formula	symmetry	functional	remark	enthalpy of formation [eV atom⁻¹]
rhombohedral Tl3BiSe3 (thallium bismuth selenide)	R3m	r2SCAN meta-GGA	-	-0.4
monoclinic Lu2BrClI4	Pm	r2SCAN+rVV10	doubtful: it includes the strain energy of another functional's geometry	-2.0
tetragonal MgAgNaSiTe4	I-4	GGA-PBEsol	-	-0.4
orthorhombic Co3In2Ge (cobalt indium germanide)	Cmmm	rev-vdW-DF2	doubtful: it includes the strain energy of another functional's geometry	0.0
triclinic HfNb3PtIn intermetallic	P1	GGA-PBEsol	-	-0.3
orthorhombic YTi3 intermetallic	Cmcm	mBEEF	doubtful: it includes the strain energy of another functional's geometry	0.2
monoclinic FrCs2K3Br6 (francium cesium potassium bromide)	C2/m	r2SCAN meta-GGA	-	-2.1
hexagonal Ta2Mo3N5 (tantalum molybdenum nitride)	P-6m2	r2SCAN+D3(BJ)-ATM	-	-0.8
tetragonal AuGaS2 (gold gallium sulfide)	I-42d	r2SCAN+SOC	-	-0.5
TaNbSi2C4	P3m1	r2SCAN meta-GGA	-	0.0
monoclinic InNbS4 (indium niobium sulfide)	P2/c	r2SCAN+D3(BJ)-ATM	-	-0.9
monoclinic Sn2Pb4S2TeSe3	C2	AM05	-	-0.4
InSn	Pm-3m	r2SCAN meta-GGA	-	0.1
HfNbN2	Pmma	SCAN	-	-1.6
rhombohedral ZrTeH2	R-3m	TM	doubtful: it includes the strain energy of another functional's geometry	-0.7
tetragonal ZrHfGe2As2	P4mm	r2SCAN meta-GGA	-	-0.8